{"compound": "NaYS2", "space_group": "R-3m", "system": "(11-20) surface, 8.0 Å film", "method": "revPBE", "electron affinity [eV]": 2.41}
{"compound": "ordered ZrSe1.5S0.5", "space_group": "Cm", "system": "2D sheet, 2 layers thick", "method": "PBE+D3(BJ)", "electron affinity [eV]": 5.29}
{"compound": "wurtzite CdTe", "space_group": "P63mc", "system": "(10-10) surface, 12.1 Å film", "method": "PBE", "electron affinity [eV]": 4.12, "measured": "CdTe (cubic, F-43m): electron affinity 4.28 eV"}
{"compound": "Cu1 Ga1 S1 Se1", "space_group": "Cc", "system": "(010) surface, t_film = 3.8 Å", "method": "PBE", "electron affinity [eV]": 3.56}
{"compound": "magnesia", "space_group": "F-43m", "system": "(110) surface, t_film = 8.2 Å", "method": "AM05", "electron affinity [eV]": 2.34, "measured": "MgO (rocksalt, Fm-3m): electron affinity 0.85 eV (300 K)"}
{"compound": "ordered Ga0.5Sc0.5N", "space_group": "R3m", "system": "(11-20) surface, t_film = 9.9 Å", "method": "PBEsol", "electron affinity [eV]": 2.58}
{"compound": "Ag1 Br1 Ga1 N1", "space_group": "R3m", "system": "(11-20) surface, t_film = 10.0 Å", "method": "r2SCAN", "electron affinity [eV]": 5.55}
{"compound": "sodium scandium chloride Na3ScCl6", "space_group": "P2_1/c", "system": "(010) surface, t_film = 14.4 Å", "method": "PBE", "electron affinity [eV]": 3.71}
{"compound": "dicopper oxide", "space_group": "Pn-3m", "system": "(111) surface, t_film = 9.7 Å", "method": "LDA", "electron affinity [eV]": 4.50, "measured": "Cu2O (cuprite, Pn-3m): electron affinity 3.1 eV (300 K, approximate)"}
{"compound": "Bi3 S2 Sb1 Te4", "space_group": "Cm", "system": "(010) surface, t_film = 4.2 Å", "method": "PBE+D4", "electron affinity [eV]": 3.50}
{"compound": "In2AlP3", "space_group": "Cc", "system": "(010) surface, 12.2 Å film", "method": "LDA", "electron affinity [eV]": 4.33}
{"compound": "ordered GaSe0.5S0.5", "space_group": "P6_3mc", "system": "2D sheet, 1L", "method": "r²SCAN+D3(BJ)", "remark": "doubtful", "electron affinity [eV]": 3.48}
{"compound": "Al1 As2 In2 Sb1", "space_group": "Imm2", "system": "(100) surface, t_film = 8.5 Å", "method": "PW91", "electron affinity [eV]": 3.95}
{"compound": "MgZnO2", "space_group": "R3m", "system": "(11-20) surface, 8.0 Å film", "method": "AM05", "electron affinity [eV]": 3.15}
{"compound": "sodium thiophosphate", "system": "(001) slab, thickness: approx. 14 Å, indexing: ordered cell, substitution: Te for outermost S", "method": "WC", "electron affinity [eV]": 3.99}
{"compound": "magnesium zinc oxide MgZn2O3", "space_group": "Imm2", "system": "(010) surface, t_film = 14.7 Å", "method": "PBE", "electron affinity [eV]": 4.55}
{"compound": "Tl2ClI", "space_group": "Amm2", "system": "sheet, 2 layers", "method": "HSE06@PBE", "remark": "doubtful", "electron affinity [eV]": 2.99}
{"compound": "delafossite CuRhO2", "space_group": "R-3m", "system": "(11-20) surface, t_film = 7.7 Å", "method": "r2SCAN", "electron affinity [eV]": 4.63}
{"compound": "Bi2 Sb4 Se3 Te6", "space_group": "C2/m", "system": "2D sheet, 1L", "method": "PBEsol+D3(BJ)", "electron affinity [eV]": 4.19}
{"compound": "rutile stannic oxide", "system": "(001) surface, t_film = 4.8 Å", "method": "WC", "electron affinity [eV]": 5.91, "measured": "SnO2 (P42/mnm): electron affinity 5 eV"}
{"compound": "Pb3 S1 Se2", "space_group": "Immm", "system": "(010) surface, t_film = 12.1 Å", "method": "PBEsol", "electron affinity [eV]": 3.54}
{"compound": "InAlSbBi", "space_group": "R3m", "system": "(11-20) surface, 9.2 Å film", "method": "PBE", "electron affinity [eV]": 3.84}
{"compound": "As1 Cd1 Hg1 I1", "space_group": "R3m", "system": "(11-20) surface, t_film = 6.7 Å", "method": "LDA", "electron affinity [eV]": 4.00}
{"compound": "ordered PbTe0.25Se0.75", "system": "2D sheet", "method": "rev-vdW-DF2", "remark": "doubtful", "electron affinity [eV]": 3.37}